GGA-PBEsol run on Cd₂SnGeAs₄ (I4̄2m, tetragonal) finished: density of states N(E) averaged over approximately E_F ± 0.2 eV = 0.110 states/eV per atom
r²SCAN+rVV10 run on Fe2Ga2Se5 (P-3m1), on the lattice of Fe2Ga2S5 finished: density of states N(E) averaged over approximately E_F ± 0.2 eV = 0.577 states/eV per atom, spin polarization ratio near the Fermi energy = -61.77 %, highest spin magnetic moment among all atomic sites = 3.325 μ_B
GGA-PBEsol run on Mg₄Rh₂PtAu (R3̄m, rhombohedral) finished: density of states N(E) averaged over approximately E_F ± 0.2 eV = 0.178 states/eV per atom
HSE run on SrMg₆Al₂ (P4/mmm, tetragonal) (remark: doubtful) finished: density of states N(E) averaged over approximately E_F ± 0.2 eV = 0.309 states/eV per atom